First-principles data

rev-vdW-DF2 run on ZrSe2/In2S3 heterobilayer with polar α-In2Se3-type In2S3, (1×1)/(1×1) heterostructure, polar layer lattice-matched by strain and polarized away from the ZrSe2 on its six-coordinate side (remark: not checked against measurements; rough, as the gap is nearly or fully closed) finished: electric potential of the vacuum above relative to the vacuum below = -1.359 V
HSE06-D3(BJ) on r²SCAN+rVV10 geometries run on PtSe2/CuBiP2Se6 heterostructure (monolayer on polar monolayer), polar layer strained into a √3×√3 on 1×1 coincidence cell at 30° rotation, its side without copper facing PtSe2 and its dipole pointing the opposite way (remark: not checked against measurements) finished: electric potential of the vacuum above relative to the vacuum below = -0.374 V
r²SCAN run on an α-In2Se3-type monolayer of Ga2SeTe2 (Se-Ga-Te-Ga-Te from the bottom), the polar form is the one with its fourfold metal below, in the reversed form with its fourfold metal above, on the polar form's lattice (remark: not checked against measurements; the polar form is unstable) finished: electric potential of the vacuum above relative to the vacuum below = 1.352 V
HSE06-D3(BJ) on r²SCAN+rVV10 geometries run on GaSe/CuBiP2Se6 heterostructure (monolayer on polar monolayer), √3×√3 on 1×1, 30° twist, polar layer lattice-matched by strain, its polarization P directed toward GaSe, contact at its Cu-side surface (remark: not checked against measurements) finished: electric potential of the vacuum above relative to the vacuum below = 0.253 V